N4SiSn2 (space group Imma); HSE; avg. distance from Sn to its 4 NNs: 2.090 Å
Bi4O10SiSn (space group Cm); HSE; avg. distance from Sn to its 4 NNs: 1.942 Å; avg. distance from Si to its 4 NNs: 1.638 Å
GeSi6Sn5 (space group P1); GGA-PBEsol; avg. distance from Sn to its 4 NNs: 2.747 Å